Calculated properties

With rev-vdW-DF2//r2SCAN+rVV10, we obtain for the reaction O-Zr(NEtMe)3* + N2H4 → O-Zr(NEtMe)2(NHNH2)* + HNEtMe (co-reactant's ligand exchange; following O-H* + Zr(NEtMe)4 → O-Zr(NEtMe)3* + HNEtMe; the grafted Zr is bonded to one O and one OH of the surface) on α-cristobalite SiO2(101) surface with 4.9 single silanol groups/nm² (1.63 nm² cell) (remark: r2SCAN+rVV10 missed its lab check on barriers; a barrierless path may exist; a higher saddle may lie on the way; a lower path may exist) a reaction barrier with respect to the adsorbed initial state of 0.77 eV and an ETS relative to the separated reactants of -0.15 eV.